First-principles data

A (110) film of MgYAuAg (about 7 Å thick) was studied in WC, where its work function equals 3.49 eV.
Molybdenum at the chromium position (6-fold site) in AgCr3O8 (P-1, triclinic) (sublattice concentration 1/9) was studied in LDA (remark: doubtful: it includes the strain energy of another functional's geometry), where its substitution energy equals 0.70 eV.